First-principles data

Task: estimate the PET-OMAD-S (machine-learned potential) result for NbIrAl2 [P4/mmm].
Answer: incompressibility 178 GPa

Task: estimate the PET-OMat-S (machine-learned potential) result for ScCu2Sn3 [P6/mmm] (in the ScCu2Al3 lattice) (remark: without LO-TO splitting).
Answer: highest phonon wavenumber at q = 0 (without LO–TO splitting) 394 cm⁻¹